DFT results

Q: What does PBEsol give for substitutional Al on the Ir site at the Σ3 (112)[1-10] symmetric tilt grain boundary of CsCl-type IrAl (antisite atoms at a planar density of 1 per 0.88 nm²) (remark: not checked against measurements)?
A: The solute binding energy at the most stable site relative to a substitutional site in bulk IrAl, negative if bound is -1.08 eV.